[HSE06] GeScBiTe4 (space group Cmme, No. 67) (remark: doubtful: it includes the strain energy of another functional's geometry): energy relative to the I-4m2 ordering = -7.263 meV per atom
[PBE0] GeSc2Te4 (space group Cccm) (remark: doubtful: it includes the strain energy of another functional's geometry): energy relative to the I-4m2 ordering = 7.545 meV per atom
[PBE+D3] In2GaSb3 (space group C222, No. 21): energy relative to the I-4m2 ordering = -2.929 meV per atom
[PET-OMat-S+D3(BJ) (machine-learned potential)] Y2ScInN4 (space group I4/mmm): energy relative to the I-4m2 ordering = 1.277 meV per atom